compound  system  theory  remark  quadrupole coupling C_Q of ¹⁷O [MHz]
amorphous InGaZnO4 cooled from the melt at 270 K/ps  O atom (bonded to 2 In and 2 Zn; 3.23 Å from the defect) at an O vacancy (charge 0; the missing O was bonded to 1 In, 2 Ga and 1 Zn; nearest metals Ga at 1.5 Å, Zn at 1.7 Å, Ga at 2.4 Å, In at 2.5 Å and In at 3.5 Å)  HSE06 on r2SCAN geometries  such values missed their lab check; a learned potential made the glass; the sign means little, as η is near 1  -2.30